DFT results

| compound | symmetry | method | optical dielectric constant (real part, 633 nm) | Im(ε) at 633 nm |
|---|---|---|---|---|
| Sc2FeAu | P4/mmm | r2SCAN | -1.7 | 13 |
| SrRhGa | P4/nmm | r2SCAN | -3.4 | 15 |
| AuFeTi₂ | P4/mmm | r2SCAN | 1.1 | 16 |
| Sr3CaY3Se8 | R-3m | r2SCAN+rVV10 | 4.7 | 0.16 |